Simulation summary

r2SCAN run on Zr3SiC2 in P63/mmc finished: volume = 15.2 Å³ per atom
r2SCAN run on KF3 in I4/mcm finished: magnetic moment = 0.00 μB per atom
r2SCAN run on BeRh2Ge in No. 225 finished: formation energy = -0.59 eV per atom
r2SCAN run on N-niobium pentoxide in No. 12 (remark: without LO-TO splitting) finished: highest zone-center phonon = 1016 cm⁻¹; vs experiment: Nb2O5 (H, P2/m): highest zone-centre phonon = 995 cm⁻¹ (298 K)
PBEsol run on Al2MgBaSi in No. 107 finished: magnetic moment = 0.00 μB per atom
r²SCAN+rVV10 run on Li2SeI6 in No. 12 finished: volume = 36.2 Å³ per atom
r²SCAN+rVV10 run on Ge2SiO4(BO3) in P2 finished: magnetic moment = 0.00 μB per atom
r²SCAN with spin-orbit coupling run on PbInSeI in P63mc finished: spin splitting at the valence edge in r2SCAN = 14 meV, Rashba coefficient of the valence edge in r2SCAN = 0.63 eV Å, share of the valence edge's spins on one axis in r2SCAN = 50 %, overall share of the valence edge's spins on one axis in r2SCAN = 50 %, spin splitting at the conduction edge in r2SCAN = 28 meV